Simulation summary

orthorhombic BaSrNp₂O₆ (#65) was studied in DFT (r2SCAN), where its absolute value of the spin moment μS at the Np site (SOC included) equals 2.44 μ_B.